{"compound": "Ni2AgCu5", "space_group": "Pmm2", "system": "-3% uniaxial strain along [100]", "method": "TASK", "theoretical bandgap energy [eV]": 0.0}
{"compound": "W2SrO6", "space_group": "C2/m", "method": "HSE06", "theoretical bandgap energy [eV]": 2.5}
{"compound": "Cu4Ni3Rh", "space_group": "I4/mmm", "system": "pressure: 10 GPa", "method": "PBEsol+DMFT", "theoretical bandgap energy [eV]": 0.0}
{"compound": "RuNb3", "space_group": "Cmcm", "system": "(001) biaxial strain, ε = +1%", "method": "PBEsol", "theoretical bandgap energy [eV]": 0.0}
{"compound": "CuRuCaSi2", "space_group": "I-4m2", "system": "(001) biaxial strain, ε = -0.5%", "method": "r2SCAN", "theoretical bandgap energy [eV]": 0.0}
{"compound": "Ni3Pt4CoSi4", "space_group": "Pm", "method": "LDA", "theoretical bandgap energy [eV]": 0.0}
{"compound": "niobium diphosphide", "space_group": "C2/m", "system": "(001) biaxial strain, ε_∥ = +3%, ε_⊥ = 0", "method": "HSE03", "theoretical bandgap energy [eV]": 0.0}
{"compound": "Ta2FeCu", "space_group": "P4/mmm", "method": "HISS", "theoretical bandgap energy [eV]": 0.0}
{"compound": "MnTbSb2", "space_group": "P4/nmm", "system": "(001) biaxial strain, ε = -1.2%", "method": "HSE06", "theoretical bandgap energy [eV]": 0.0}
{"compound": "Zn2Pb2SeTe3", "space_group": "P-4m2", "method": "HSEsol", "theoretical bandgap energy [eV]": 0.5}
{"compound": "CuAl2PSe2", "space_group": "I-4m2", "method": "HSE06", "theoretical bandgap energy [eV]": 2.1}
{"compound": "titanium mononitride", "space_group": "P63/mmc", "method": "HSE06", "theoretical bandgap energy [eV]": 0.0, "experimental value": "TiN (phase not stated): band gap 0 eV (metallic, no gap)"}